Computed values

When bismuth atom replacing chlorine in a free-standing BiOCl monolayer is calculated with rev-vdW-DF2 (remark: such values missed their lab check), the E(+2/+1) - E_VBM is 1.60 eV, the E_CBM - E(+2/+1) is 1.15 eV, the absolute (+2/+1) transition level (vacuum level = 0) is -6.06 eV, the E(+1/0) - E_VBM is 1.57 eV, the E_CBM - E(+1/0) is 1.18 eV and the absolute (+1/0) transition level (vacuum level = 0) is -6.09 eV.

We ran r²SCAN+rVV10 on rescaled rev-vdW-DF2 geometries on a single In-for-Mo substitution 5.0 Å under the terminating Si plane of tetragonal MoSi2(112) (remark: the same calculation in rev-vdW-DF2 missed its lab check on pure metals) and found that its energy change on replacing one molybdenum atom with indium drawn from gaseous InH3 less 3/2 H2, the removed atom going to solid molybdenum is 2.87 eV.

We ran r2SCAN on the O_i–Ti_Hf complex in monoclinic HfO2 (P21/c, #14) (charge 0, on the O site with 3 Hf at 2.04 to 2.14 Å, atom: Hf with 8 O at 2.06 to 2.27 Å, 2.2 Å from the defect) and found that its Hf Bader charge q (ground state) is 2.66 e and its change in Hf Bader charge relative to the perfect crystal is 0.01 e.

We ran rev-vdW-DF2 on Al(CH3CH(CH2)CH3)Cl adsorbed on Al/Ir-terminated IrAl(110) and found that its Bader net charge Q_ads is 0.52 e, its ΔΦ upon adsorption (1 adsorbate per 1.02 nm²) is -0.10 eV and its maximum harmonic vibrational wavenumber of the adsorbate is 2996 cm⁻¹.

We ran r²SCAN+rVV10 on a vacancy of S beside a vacancy of S in the same plane in free-standing monolayer WSSe (Janus 2H) (remark: not checked against measurements) and found that its association energy (positive if bound) for neutral pair from neutral constituents is 0.01 eV.

We ran r²SCAN+rVV10 on a Cl atom (bonded to Zr, and to Al of the surface; one of 4 alike) of intact adsorbed ZrCl4 on clean NiAl(110) slab (surface coverage 1.08 nm⁻²) and found that its bonded Cl–Zr distance is 2.49 angstrom, its d(Cl–Al_surf) is 2.54 angstrom and its height h above the top non-H atom of the adsorbate-free slab is 2.6 angstrom.

We ran HSE06 on r²SCAN geometries on an O atom (bonded to 1 In, 1 Ga and 1 Zn; 3.95 Å from the defect) at interstitial H (charge +1; as a hydroxyl; nearest metals Ga at 2.4 Å, Ga at 2.7 Å, In at 2.8 Å, Ga at 3.1 Å and Ga at 3.4 Å) in amorphous 3:2:1 indium-gallium-zinc oxide (remark: such values missed their lab check; a learned potential made the glass) and found that its ¹⁷O QCC (C_Q) is 5.18 MHz.

We ran LAK on r²SCAN geometries on an O atom (bonded to 1 In, 1 Ga and 2 Zn at 1.84 to 2.20 Å) in low-density amorphous structure of InGaZnO4 at 4.75 grams per cubic centimetre (no defects, quench #1) (remark: such values missed their lab check; a learned potential made the glass) and found that its ¹⁷O QCC (C_Q) is 4.03 MHz.

We ran RPBE//r²SCAN+rVV10 on the etch step *IrF5 + *F → IrF6(g) (the Ir is an adatom, and takes F from the terrace) on Ir(111) bearing 1.0 terrace F per nm² (1.02 nm² supercell) (remark: not checked against measurements) and found that its ΔE_reaction (product adsorbed, most stable form found) is 0.03 eV.

We ran HSE06+D3(BJ) on an O DB (two Hf backbonds) + H near the a-HfO2/ML-WSe2 interface (within non-crystalline HfO2, 1.2 Å from interface no. 2) (remark: one site in one model) and found that its total spin magnetic moment (q = 0) is 0.00 Bohr magnetons.

We ran transition-state theory on r²SCAN+rVV10 on Hf(NO3)4 adsorbed on methylated amorphous SiO2 (a model of SiOCH), with 2.8 Si-CH3 and 1.4 OH per nm² (1.45 nm² cell) (remark: not checked against measurements; one patch of a glass that a learned potential made; the slab may have a lower form) and found that its Arrhenius activation energy for molecular desorption (250 °C) is 0.98 eV, its base-10 logarithm of the Arrhenius A factor for non-dissociative desorption in s⁻¹ at 250 °C is 19.4, its log10 k_des (k_des in s⁻¹) for desorption of the intact molecule at 150 °C is 7.7, its log10 k_des (k_des in s⁻¹) for desorption of the intact molecule at 250 °C is 9.9, its log10 k_des (k_des in s⁻¹) for desorption of the intact molecule at 350 °C is 11.4 and its log10 k_des (k_des in s⁻¹) for desorption of the intact molecule at 450 °C is 12.5.

We ran scalar-relativistic MP2 on an isolated pair of neutral Ge atoms (lowest electronic state found, relative to the separate atoms) (remark: not checked against measurements) and found that its V(r = 0.7 Å) is 529.2 eV, its V(r = 0.8 Å) is 296.6 eV, its V(r = 0.9 Å) is 170.2 eV, its V(r = 1 Å) is 101.4 eV, its V(r = 1.1 Å) is 62.14 eV and its V(r = 1.2 Å) is 38.57 eV.

When a Zn atom (bonded to 5 O at 1.94 to 2.28 Å) in amorphous 1:3:6 indium-gallium-zinc oxide (no defects, quench #2) is calculated with r2SCAN (remark: such values missed their lab check; a learned potential made the glass), the QCC C_Q for Zn-67 is 21.4 MHz and the EFG asymmetry parameter η is 0.14.

When the reaction O-H* + Ru(C6H6)(chd) → O-Ru(chd)(C6H6·H)* (Ru(C6H6)(chd) = (benzene)(1,3-cyclohexadiene)ruthenium) on Cu2O(100) with a bridging OH density of 5.6 nm⁻², as a model of the native oxide on Cu (surface cell area 1.43 nm²) is calculated with rev-vdW-DF2//r²SCAN+rVV10 (remark: r2SCAN+rVV10 missed its lab check on barriers; a lower path may exist), the Ea from the adsorbed state is 1.74 eV and the transition-state energy relative to the separated reactants is 1.00 eV.

When the F_S defect in 2H-MoS2 is calculated with DD-RSH-CAM (remark: this method missed its lab check), the E(+1/0) - E_VBM is 0.49 eV and the E_CBM - E(+1/0) is 0.98 eV.

When the reaction AcOH → OAc* + H* (by O-H scission, with further changes of bonds; AcOH = acetic acid) on bare TiSi2 (C54) (001) (surface cell area 1.57 nm²) is calculated with optB88-vdW//r²SCAN+rVV10 (remark: r2SCAN+rVV10 missed its lab check on barriers; includes a rearrangement of the surface; its electronic state is in doubt; other bonds change too; the slab has a lower form), the Ea from the adsorbed state is 0.85 eV.

When the O_i defect in cubic In2O3 (N↑ − N↓ equivalent to 1 μB at q = +1 and 0 μB at q = 0) is calculated with r²SCAN + one-dimensional multiphonon theory with HSE06 coupling (remark: the host also self-traps holes; from an extrapolated curve; near or past the s-wave limit, so it only shows fast capture; such values missed their lab check badly, and real capture can be far faster), the direct multiphonon hole capture cross-section at 300 K, charge state 0 is 3.8e-16 cm².

We ran RPBE on an isolated W adatom on a monolayer of Pt grown pseudomorphically on W(110) (remark: the same calculation in r2SCAN+rVV10 missed its lab check on metal adatoms; the added element's arrangement is assumed) and found that its energy change on adsorbing an isolated atom on the surface (negative if bound) is -4.489 eV.

We ran r²SCAN + spin-orbit coupling on Ta5Ga3 (I4/mcm, #140) (crystal structure from r2SCAN) and found that its vF (Fermi-surface average) is 2.98 ×10⁵ m/s.

When the gas-phase dissociative ionization e⁻ + WF5(NEt2) → WF4(NEt2) + F⁺ + 2 e⁻ is calculated with B2GP-PLYP-D3(BJ)//ωB97X-D3(BJ) (remark: not checked against measurements), the thermochemical reaction threshold ΔE(0 K) is 21.89 eV.

We ran r²SCAN-D4//ωB97X-D3(BJ) on the gas-phase dissociative ionization e⁻ + SiH2(OSiH3) → SiH2 + SiH3O⁺ (rearranged) + 2 e⁻ (remark: not checked against measurements) and found that its thermochemical reaction threshold ΔE(0 K) is 11.00 eV.

When CHOH* decomposition to CH* + OH* on an Si-terminated IrSi(011) slab with axes labelled so that b < a < c is calculated with r²SCAN+rVV10//rev-vdW-DF2 (remark: not checked against measurements), the reaction energy E_rxn, non-interacting separate adsorbates is -0.92 eV.

When the aqueous reaction HF + H13FSi9 (SMILES F[Si]12[SiH2][SiH]3[SiH2][SiH]([SiH2][SiH]1[SiH2]3)[SiH2]2) → H14F2Si9 (SMILES F[Si]1(F)[SiH2][SiH]2[SiH2][SiH]([SiH3])[SiH2][SiH]1[SiH2]2) (undissociated molecules at 1 mol/L in pure water, no explicit solvent) is calculated with ωB97M-V/C-PCM//B3LYP-D4 (remark: checked against only a few measurements), the ΔG of reaction (25 °C) is -106.4 kJ mol⁻¹.

We ran transition-state theory on rev-vdW-DF2//r²SCAN+rVV10 on the ligand transfer F* + HCOOH → HCOO* + HF, which hands HCOO to a top Zn atom (originally bonded to 4 F and 1 O) on fluorinated wz-ZnO(10-10), 11.9 F nm⁻² (1.34 nm² supercell) (remark: r2SCAN+rVV10 missed its lab check on barriers; a lower path may exist; the products lie above the transition state; the surface is metastable, as it has a lower form) and found that its log10 of the rate of passing over the activation barrier in s⁻¹ per available site, gas reactant at 1 Torr, 250 °C is 4.1, its log10 of the rate of passing over the activation barrier in s⁻¹ per available site, gas reactant at 1 Torr, 350 °C is 3.5, its log10 of the first-order rate constant in s⁻¹ for reaction of the adsorbed reactant at 150 °C is 6.8, its log10 of the first-order rate constant in s⁻¹ for reaction of the adsorbed reactant at 250 °C is 7.9 and its log10 of the first-order rate constant in s⁻¹ for reaction of the adsorbed reactant at 350 °C is 8.6.

When the N_O defect in wurtzite BeO (charge state -1, free-carrier scattering neglected, defect concentration 1 × 10²⁰ cm⁻³, directionally averaged) is calculated with PBEsol (partly with r²SCAN force constants) + T-matrix and Boltzmann transport (remark: the same calculation in r2SCAN missed its lab check on dopants that give free carriers; the defect's scattering is probably a little low; the change in the bonds probably reaches beyond the atoms calculated), the κL (300 K, defect IFC perturbation only) is 317 W/mK.

When the transition state of the gas-phase reaction Ru(tmm)(CO)2 + Si(CH3)(OSiH3)3 → Ru(Si(OSiH3)3)(CH3)(tmm)(CO)2 (singlet path; second reactant: a molecular model of a methyl; surface modeled: a low-k organosilicate; tmm: trimethylenemethane) is calculated with ωB97X-D3(BJ), the r(Si–C) for the bond being broken is 1.97 angstrom, the Mayer bond order (MBO) of the Si–C bond being broken is 0.79, the distance between the Ru and Si atoms of the bond being made is 2.66 angstrom, the BO_Mayer(Ru–Si) of the forming bond is 0.36, the distance between the Ru and C atoms of the bond being made is 2.38 angstrom and the BO_Mayer(Ru–C) of the forming bond is 0.36.

When the fluorine-on-oxygen substitutional defect in amorphous indium-gallium-zinc oxide (In:Ga:Zn molar ratio of 4:2:3) (O site with Zn–O = 1.94 Å and In–O = 2.12, 2.24, 2.28 Å before defect formation, EF = E_CBM, chemical potentials from ½F2 and ½O2) is calculated with r2SCAN (remark: a learned potential made the glass; not checked against measurements; one site in one model; in a larger cell the conduction band may take its electrons), the formation energy at charge -1 is 0.04 eV.

When a cluster of 3 Rh atoms on the 2×1-reconstructed Si(100) surface with one Cl adsorbed on each dimer atom (lowest-energy configuration found, surface reaction allowed) is calculated with PBEsol (remark: the same calculation in r2SCAN+rVV10 missed its lab check; an atom lies within the surface; it reacts with the surface, and a lower structure may well be missing), the binding energy per atom relative to isolated adatoms (positive = bound) is 0.51 eV, the E_form per atom (vs. bulk metal) is 0.06 eV and the Eb = (E_slab + n E_atom − E_cluster/slab)/n is 6.61 eV.

When the solid phase of Ga2Cl4H2 (molecular solid crystallizing in C2/c, primitive cell containing 2 formula units) is calculated with r²SCAN+rVV10//rev-vdW-DF2 (remark: the same calculation in rev-vdW-DF2 missed its lab check on differences between like compounds; melting and decomposition are ignored; a very soft mode may overstate the entropy and pressure), the log10(p_vap/Pa) at -25 °C is -2.0, the log10(p_vap/Pa) at 25 °C is 0.9, the log10(p_vap/Pa) at 75 °C is 3.0 and the T_sub(P_vap = 1 Torr) is 326 K.

We ran LAK on r²SCAN geometries on an O atom (bonded to 2 In, 1 Ga and 1 Zn; 3.10 Å from the defect) at an O vacancy (charge +2; the missing O was bonded to 1 In and 2 Zn; nearest metals Zn at 2.2 Å, In at 2.6 Å, Zn at 2.9 Å, Zn at 3.2 Å and In at 3.2 Å) in amorphous 3:1:2 indium-gallium-zinc oxide (remark: such values missed their lab check; a learned potential made the glass) and found that its ¹⁷O QCC (C_Q) is -1.57 MHz.

When L12 ZrRh3 (Pm-3m) (r2SCAN structure) is calculated with r²SCAN + Boltzmann transport with a constant mean free path (remark: this method missed its lab check), the apparent carrier density 1/(e·abs(⟨RH⟩)) at 295 K is 5.44 ×10²² cm⁻³ and the Hall mobility at 295 K divided by the mean free path in nm is 1.56 cm²/Vs.

We ran PBEsol on boron-doped wurtzite GaN (4.17% of cation sites) ((0001) thin film under -1% biaxial strain, one quasirandom Ga46B2N48 supercell) (remark: the same calculation in r2SCAN+rVV10 missed its lab check) and found that its high-frequency dielectric constant perpendicular to the c axis is 5.74 and its ε∞ (E ∥ c) is 6.02.